DFT results

When Ca1 Ge2 Pt1 Zn1 (I-4m2) is calculated with BEEF-vdW (remark: doubtful: it includes the strain energy of another functional's geometry), the formation energy is -0.5 eV atom⁻¹.
We ran PBEsol on Ge5 La1 (Immm) and found that its D(E) averaged from about 0.4 eV below to about 0.4 eV above EF is 0.420 states/eV per atom.
When the (11-20) surface of HfTa2NbN4 (P3m1) (4.5 Å film) is calculated with PET-OMat-S (machine-learned potential), the surface energy σ is 2.1 J/m2.
When V(Ge)^{0} (site 2 of 4) in Ge4 Ni1 Pt3 Ti4 (R3m) (36-atom host supercell) is calculated with vdW-DF2 (remark: doubtful: the moment doesn't fit the electron count, so bands are partly filled on this k-mesh), the theoretical largest Eg near the Fermi energy is 0.249 eV and the theoretical electronic gap between occupied and empty levels is 0.000 eV.
When Ga(Al) in cubic Laves phase LaAl2 (Fd-3m) (1 of 16 replaced) is calculated with r2SCAN, the lattice constant a is 8.125 Å, the average distance from the dopant site to its 6 nearest neighbors is 2.891 Å and the relative variation of the volume per atom is -0.248 %.
We ran r2SCAN on Cd1 F4 Ni1 (Cmmm) (remark: doubtful) and found that its hole eff. mass (directional harmonic avg.) is 9.303 m₀.
We ran HSE12 on the (001) face of Cu1 Pt2 (I4/mmm) (16.7 Å thick) and found that its D(E) averaged from about 0.2 eV below to about 0.2 eV above EF is 0.574 states/eV per atom.
We ran PBEsol on Mo1 Ta5 W6 (Immm) (remark: without LO-TO splitting) and found that its highest phonon wavenumber at q = 0 (without LO–TO splitting) is 229 cm-1.
We ran HSE06 on Cs3K3H4F2 (C2) and found that its mass per unit volume is 2.927 g/cm3, its average nearest-neighbor distance is 2.805 Å, its lattice constant a is 7.322 Å, its lattice constant b is 12.69 Å, its c-axis length is 7.291 Å and its lattice angle β of the conventional cell is 110.8 °.
When V(Rh)^{0} in Pt2 Rh1 Zn4 (I4/mmm) (28-atom host supercell) is calculated with HSE06, the D(E) averaged from about 0.4 eV below to about 0.4 eV above EF is 0.272 states/eV per atom.
We ran r²SCAN+D3(BJ)-ATM on the (100) face of Cu1 O6 Ta2 (Imm2) (5.7 Å thick) (remark: doubtful: it includes the strain energy of another functional's geometry) and found that its surface energy σ is 1.0 J/m2.
When the (110) surface of L10 CoNi (P4/mmm) (6.9 Å film) is calculated with TM, the net magnetic moment μ is 1.2 Bohr magnetons per atom.
When a neutral Ni vacancy in CaPdNiAl5 (Imm2) (32-atom cell) is calculated with PBEsol, the D(E) averaged from about 0.4 eV below to about 0.4 eV above EF is 0.362 states/eV per atom.
When Al2 Pt1 Sr1 (R-3m) is calculated with MGGAC, the theoretical energy gap is 0.0 eV.
When Si5 Sn3 (I-42m) is calculated with HSE06, the theoretical largest Eg near the Fermi energy is 1.028 eV and the theoretical electronic gap between occupied and empty levels is 1.028 eV.
We ran PBEsol on a neutral La vacancy in LaPtSb (P63mc) (24-atom cell, from the pure elements) and found that its formation energy E_f is 4.5 eV.
When the (001) face of Ca1 La2 Zn1 (Immm) (18.4 Å thick) is calculated with r²SCAN+SOC, the vacuum work function is 2.5 eV.
We ran r²SCAN+SOC on the (11-20) face of C2 In2 Ta1 Ti3 (P3m1) (4.7 Å thick) and found that its theoretical energy gap is 0.0 eV.
We ran HISS on Cd1 Mg2 Te4 Zn1 (R3m) and found that its theoretical energy gap is 2.4 eV.
We ran r2SCAN on the (110) surface of TaPt (Cmcm) (5.4 Å film) and found that its D(E) averaged from about 0.2 eV below to about 0.2 eV above EF is 0.877 states/eV per atom.
When In1 Ir2 Zr1 (I4/mmm) is calculated with PBEsol, the average volume per atom is 17 Å³/atom.
We ran PBEsol on a neutral B interstitial in Zr7TiN8 (P4/mmm) (32-atom cell) and found that its D(E) averaged from about 0.4 eV below to about 0.4 eV above EF is 0.304 states/eV per atom.
When the (010) face of Al3 As1 In1 Sb3 (Cm) (10.8 Å thick) is calculated with HSE06, the electron affinity is 4.1 eV.
We ran r2SCAN on V(As)^{0} (next to 3 Rh and 6 Zr) in As1 Rh1 Zr1 (P31m) (27-site supercell, all Δμ = 0 relative to the elemental phases) and found that its formation energy E_f is 4.0 eV.